HfNi7As2(100) surface (I4/mmm), 7.4 Å thick layer; LDA; density of states within about 0.2 eV of the Fermi level 0.781 states/eV per atom
Mg3VRh4(110) surface (P4/mmm), 6.5 Å thick layer; r2SCAN; density of states within about 0.2 eV of the Fermi level 0.680 states/eV per atom; spin polarisation near the Fermi level 8.32 %; largest spin moment on one atom 1.489 μB
Ca4YIn5(110) surface (P4/mmm), 10.7 Å thick layer; LDA (remark: doubtful); density of states within about 0.2 eV of the Fermi level 0.702 states/eV per atom
CaCu2As2(11-20) surface (P-3m1), 4.0 Å thick layer; r2SCAN+SOC; density of states within about 0.2 eV of the Fermi level 0.583 states/eV per atom
HfSbTe (Immm), (100) surface, 7.7 Å film; AM05; density of states within about 0.2 eV of the Fermi level 0.463 states/eV per atom
YPt2In(100) surface (P21/m), 10.5 Å thick layer; MS-B86bl (remark: doubtful); density of states within about 0.2 eV of the Fermi level 0.495 states/eV per atom
LaCoGeN (P4/nmm), (100) surface, 7.6 Å film; r2SCAN; density of states within about 0.2 eV of the Fermi level 0.370 states/eV per atom
NbV2W3Mo6(010) surface (Cmmm), 9.4 Å thick layer; r2SCAN+SOC; density of states within about 0.2 eV of the Fermi level 0.872 states/eV per atom
η-AuSn4 (Ccce); optB88-vdW; density of states within about 0.2 eV of the Fermi level 0.440 states/eV per atom
IrCoGe4(101) surface (P4/mmm), 13.3 Å thick layer; LDA; density of states within about 0.2 eV of the Fermi level 0.483 states/eV per atom
YAg2Al(110) surface (Fm-3m), 4.8 Å thick layer; r2SCAN; density of states within about 0.2 eV of the Fermi level 0.464 states/eV per atom
BaAuO2(10-10) surface (R-3m), 10.9 Å thick layer; WC; density of states within about 0.2 eV of the Fermi level 1.506 states/eV per atom